Computed values

Formula & Space group & Theory & Result \\
\hline
Mg2As2O7 & P-3, trigonal & r²SCAN & formation energy -1.85 eV per atom \\
Co2ScO2(BO3) & Pbam, orthorhombic & r²SCAN & shear modulus 67 GPa; Young's modulus 178 GPa \\